Cd2TiSnO6 (space group No. 146) by r²SCAN -> E_form -2.10 eV per atom
GaAl2AsSb2 (space group No. 44) by PBE+D3(BJ) (remark: doubtful: it includes the strain energy of another functional's geometry) -> E_form -0.16 eV per atom
SrCu2N2 (space group P2/m) by PBE+D4 (remark: doubtful: it includes the strain energy of another functional's geometry) -> E_form 0.21 eV per atom
Fe3Ni4 (space group No. 166) by MACE-MPA-0 (machine-learned potential) -> E_form 0.00 eV per atom
HfTiGe2Si2 (space group No. 22) by r²SCAN (remark: doubtful: it includes the strain energy of another functional's geometry) -> E_form -0.42 eV per atom
HgPb2SnS4 (space group No. 10) by SevenNet-0 (machine-learned potential) -> E_form -0.35 eV per atom
GeTiO4 (space group Pmmm) by PBEsol -> E_form -2.42 eV per atom
MoGeSi (space group No. 107) by BLYP (remark: doubtful: it includes the strain energy of another functional's geometry) -> E_form 0.10 eV per atom